Simulation summary

formula & space group & system & method & remark & energy of H2O's fragments side by side in RPBE [eV] \\
\hline
CoNiPt2 & P4/mmm & (102) surface & RPBE & on (102), O next to Co, H to Ni and Pt & 0.11 \\